Calculated properties

a-SiO₂ with a surface OH coverage of 4.1 per nm², H2 adsorbed on a full inhibitor layer of octylphosphonic acid (bound by OctPO3H2 + OH* → PC8H18O3* + H2O; 4.1 per nm²), 1.45 nm² cell
functional: r²SCAN+rVV10
remark: this method missed its lab check on layers' densities and losses; one patch of a glass that a learned potential made; the reference surface relaxed to a lower form; the slab has a lower form
molecular adsorption energy (negative if bound): -0.04 eV

surface-hydroxylated (1̄11)-oriented monoclinic HfO₂ carrying 2.3 terminally bound and 2.3 bridged OH per nm², tetrakis(dimethylamido)hafnium adsorbed on a full inhibitor layer of (dimethylamino)trimethylsilane (bound by SiMe3(NMe2) + H* → SiC3H9* + C2H7N; 3.1 per nm²), less one molecule per cell,, 1.31 nm² cell, gas at 10 Pa
functional: transition-state theory on optB88-vdW//r²SCAN+rVV10
remark: not checked against measurements; the reference layer relaxed to a lower form; with estimated vibrations
log10 of the equilibrium fractional coverage by the intact molecule, ignoring reactions (250 °C): -6.9

clean TiN(100) surface, reaction RuCpEt(CO)2 → Ru(C5H5)(CO)2* + Et* (RuCpEt(CO)2 = dicarbonyl(cyclopentadienyl)(ethyl)ruthenium) at a full inhibitor layer of aniline (bound by aniline → C6H6N* + ½ H2; 4.5 per nm²), less one molecule per cell,, 1.78 nm² cell
functional: rev-vdW-DF2//r²SCAN+rVV10
remark: not checked against measurements
transition-state energy (relative to the separated reactants): 0.83 eV
activation barrier (from the adsorbed state): 1.40 eV
shift of the transition-state energy by the inhibitor (inhibited less uninhibited surface, each at its best site): 0.88 eV
reaction energy (from the separated reactants to the adsorbed products): 0.49 eV

clean (110) facet of W, H2 adsorbed on a full inhibitor layer of octylphosphonic acid (bound by OctPO3H2 → PC8H18O3* + ½ H2; 5.4 per nm²), 1.48 nm² cell
functional: rev-vdW-DF2//r²SCAN+rVV10
remark: r2SCAN+rVV10 missed its lab check on layers' densities and losses
molecular adsorption energy (negative if bound): -0.11 eV

bare Ru(0001), RuO4 adsorbed on a full inhibitor layer of butyltrihydroxysilane (bound by Si(nBu)(OH)3 → SiC4H11O3* + ½ H2; 5.1 per nm²), 1.57 nm² cell
functional: transition-state theory on optB88-vdW//r²SCAN+rVV10
remark: not checked against measurements; the adsorbed precursor is ionized, so this holds only at about one per cell; with estimated vibrations
Arrhenius activation energy of molecular desorption (250 °C): 0.83 eV
log10 of the rate constant of molecular desorption in s⁻¹ (150 °C): 5.5
log10 of the rate constant of molecular desorption in s⁻¹ (250 °C): 7.4
log10 of the rate constant of molecular desorption in s⁻¹ (350 °C): 8.7

bare Cu(111), SiH3(NSi2H6) adsorbed on a full inhibitor layer of aniline (bound by aniline → C6H6N* + ½ H2; 5.4 per nm²), 1.48 nm² cell
functional: rev-vdW-DF2//r²SCAN+rVV10
remark: not checked against measurements
molecular adsorption energy (negative if bound): -0.34 eV